Formula & Symmetry & Method & Remark & Result \\
\hline
Mg4Cu4AsP3 & #107 & hybrid DFT (HSE06) & - & hole effective mass (harmonic mean over directions) 0.168 mₑ; energy relative to the composition-weighted average of MgCuAs and MgCuP in their P4/nmm forms 4.034 meV atom⁻¹ \\
Ca6STeSe4 & C2/m & SOGGA11 & doubtful: it includes the strain energy of another functional's geometry & formation energy -1.88 eV atom⁻¹ \\